{"compound": "grain-boundary diffusion of B along the (11-21)[1-100] symmetric tilt boundary of hcp Ru", "method": "GGA-PBEsol", "remark": "the same calculation in r2SCAN missed its lab check", "boron interstitial migration energy in the [1-100] direction [eV]": 1.18, "boron interstitial migration energy in the [11-2-6] direction [eV]": 1.39}
{"compound": "the aqueous cleavage of the Mo-O bond of MoO2(OH)-OMoO2OH (a cluster model of MoO3) by H3PO4", "system": "1 further explicit water, etchant at 1 mol/L, a path on which the metal first binds the new group", "method": "ωB97M-V/C-PCM//B3LYP-D4", "remark": "this method missed its lab check; includes the metal's uptake of water; the metal may hold too few waters; forms with a further bridge, which can be much lower, were left out", "activation free energy from the separated reactants to the first transition state (Mo–O bond formation) at 25 °C [kJ mol⁻¹]": -9.2, "Gibbs free energy of the intermediate (bond intact, new non-water ligand on the metal) relative to the separated reactants at 25 °C [kJ mol⁻¹]": -32.7, "G(TS2) − G(separated reactants) for Mo–O bond breaking with H transfer at 25 °C [kJ mol⁻¹]": 9.0, "Gibbs free energy of the product complex relative to the separated reactants at 25 °C [kJ mol⁻¹]": 15.6}
{"compound": "(111) surface of germanium with one F atop every top-layer Ge atom", "system": "etch step (*Ge)2GeF2 + HCl(g) → (*Ge)GeClF2 + *GeH (HCl breaking the Ge-Ge back bond; once the site has reacted with 1 F2), surface area of 1.25 nm² per cell", "method": "r2SCAN+rVV10", "remark": "this method missed its lab check on barriers; an adsorbed atom starts beneath the surface; other bonds change too", "activation barrier relative to the adsorbed state [eV]": 1.24, "relative energy of the transition state, with the separated reactants as zero [eV]": 0.98, "activation barrier in the reverse direction [eV]": 1.04, "effective activation energy Ea,eff (largest uphill climb from any state to a later one) [eV]": 1.24}
{"compound": "the reaction SiH3Cl* → SiH2Cl* + H* on Ru/Si-terminated CsCl-type RuSi(110) precovered with 3.1 PF3 per nm²", "system": "0.97 nm² cell", "method": "rev-vdW-DF2", "remark": "this method missed its lab check on clean surfaces' barriers", "Ea of the reverse step, with the products adsorbed apart as the reference [eV]": 0.42, "apparent activation energy relative to the gas-phase reactant [eV]": -1.08, "ΔΔE_TS (covered − clean, each vs. gas phase) [eV]": 0.27}
{"compound": "bare Co(0001)", "system": "surface Co atom (bonded to 9 Co, and to In of the adsorbate; level with the adsorbate-free surface's top heavy atom; one of 2 alike) beside the adsorbed product of the step InMe3 → InMe2* + Me*, coverage 1.19 per nm²", "method": "RPBE ΔSCF on r2SCAN+rVV10 geometries", "remark": "its lab check passed, but had no case like this; the product may have lower forms; about the mean of a spin-split line", "Co 2p3/2 chemical shift referenced to the substrate's own Co 2p3/2 line [eV]": -0.11}
{"compound": "aqueous cleavage of the Sn-O bond of Sn(CH3)(OH)2-OSn(OH)2CH3 (a cluster model of a tin-oxo resist) by water (helped by NH3)", "system": "explicit solvation by 3 extra waters, 1 molar etchant, hydrolytic mechanism", "method": "r2SCAN-D4/SMD//B3LYP-D4", "remark": "this method missed its lab check; includes the metal's uptake of water; the metal may hold too few waters; forms with a further bridge, which can be much lower, were left out", "Gibbs free energy of the reactant complex relative to the separated reactants at 25 °C [kJ mol⁻¹]": -45.8, "Gibbs energy of the activated complex for tin–oxygen bond rupture minus that of the isolated reactants at 25 °C [kJ mol⁻¹]": -14.8, "Gibbs free energy of the product complex relative to the separated reactants at 25 °C [kJ mol⁻¹]": -28.8}
{"compound": "bare, unpassivated (10-10) AlN", "system": "surface N atom (bonded to 3 Al, and to Hf of the adsorbate; level with the adsorbate-free surface's top heavy atom) beside intact adsorbed Hf(NMe2)4, adsorbate coverage of 0.59 per nm²", "method": "HSE06 ΔSCF on r2SCAN+rVV10 geometries", "remark": "its lab check passed, but had no case like this; partly dissociated, with a bond stretched by over 18%", "N 1s binding energy (referenced to the vacuum level of the adsorbate-free surface, calibrated to one measured line) [eV]": 400.92, "N 1s chemical shift referenced to the substrate's own N 1s line [eV]": -0.20}
{"compound": "Si–O bond-breaking reaction in H3PO4-assisted aqueous hydrolysis of a low-k organosilicate, modeled by the Si(CH3)2(OH)-OH cluster", "system": "explicit solvation by 3 further H2O, 1 mol dm⁻³ etchant, associative mechanism as an alternative to the lowest route found", "method": "r2SCAN-D4/SMD//B3LYP-D4", "remark": "this method missed its lab check", "largest free energy barrier at 25 °C measured from the reactants or any preceding minimum [kJ mol⁻¹]": 82.5}
{"compound": "Zr on Si's site near the interface of Hf0.5Zr0.5O2/SiO2 on Si(001)", "system": "2.5 Å into the amorphous SiO2 from interface 4, the lower (001) face of Si against SiO2, at a site bonded to 4 O, Fermi level at the VBM of Si, against hcp Zr and Si", "method": "HISS", "remark": "one site in one model; a hybrid's energy for a metal is a doubtful reference; not checked against measurements", "formation energy, charge state 0 [eV]": -1.23}
{"compound": "c-[CCCH2CHCHCHCHCH]* + O* → c-[CCCH2CHCCHCHCH]* + OH* on Rh(100)", "method": "harmonic transition-state theory on optB88-vdW//rev-vdW-DF2", "remark": "the same calculation in rev-vdW-DF2 missed its lab check on barriers", "log10 k_fwd (s⁻¹ per site, unit coverages) at 200 °C": -1.0, "log10 k_fwd (s⁻¹ per site, unit coverages) at 300 °C": 1.4, "log10 k_fwd (s⁻¹ per site, unit coverages) at 400 °C": 3.1, "log10 of the backward rate constant in site⁻¹ s⁻¹ at 300 °C and unit coverages": 1.9}
{"compound": "elemental silicon", "system": "tellurium on a lattice site complexed with gold on a lattice site, lowest formation energy configuration for each q", "method": "DD-r2SCAN", "(1-/0) level relative to the valence band maximum [eV]": 0.92, "pressure coefficient of the (0/-1) transition level relative to the valence band maximum [meV/GPa]": -2, "d(EC − ET)/dp, 0/-1 level [meV/GPa]": -15}
{"compound": "the transition state of the gas-phase abstraction SiH2Cl2 + GeH3 → SiH2Cl + GeH3Cl", "system": "doublet path", "method": "ωB97X-D3(BJ)", "imaginary-mode wavenumber (magnitude) [cm-1]": 119, "r(Si–Ge) for the extra bond linking the two reactants [angstrom]": 2.59, "MBO(Si–Ge) for the additional bond between reactants 1 and 2": 0.54, "Hirshfeld group charge Q of the atoms originating from the first reactant [e]": -0.14, "net unpaired spin population on the atoms from the first reactant": 0.70}